DFT results

Rh(acac)(CO)₂(ads) → Rh(CO)₂(ads) + acac(ads) on Rh(111) at a precoverage of 11.4 Al nm⁻², 1.57 nm² cell, acac: acetylacetonate by rev-vdW-DF2 (remark: this method missed its lab check on clean surfaces' barriers; the surface itself rearranges; a bond is so stretched that an adsorbate may be little more than its pieces; it may split as it lands; the layer has a lower arrangement that the search missed; the barrier may be far too high, as the path may not begin at the reactant's lowest pose; the layer rearranges into a higher form than its reference, and a lower one may exist; the search may have missed a lower arrangement of the layer) → reaction barrier measured from the adsorbed reactant 0.47 eV
CH₃CH(CH₃)OH* decomposition to CH₃CH(CH₂)OH* + H* over Ir(111) in the presence of coadsorbed ethylcyclopentadienyl (EtCp) at 1.9 nm⁻², slab cell with a surface area of 1.61 nm² by r2SCAN+rVV10//rev-vdW-DF2 (remark: the same calculation in rev-vdW-DF2 missed its lab check on clean surfaces' barriers) → reaction barrier measured from the adsorbed reactant 0.77 eV
reaction SiH₃Cl* → SiH₃* + Cl* on Si-terminated NiSi₂(111) precovered with 1.7 PF₃ per nm², slab cell with a surface area of 1.15 nm² by RPBE//rev-vdW-DF2 (remark: only an estimate, as no saddle converged; the reactant is unbound in this method, so this means little) → reaction barrier measured from the adsorbed reactant 0.67 eV
loss of one H atom from adsorbed CH₃CHI to the Cu(111) surface, leaving CH₂CHI* and H* by rev-vdW-DF2 (remark: this method missed its lab check; only an estimate, as no saddle converged; further bonds break past the saddle) → reaction barrier measured from the adsorbed reactant 1.38 eV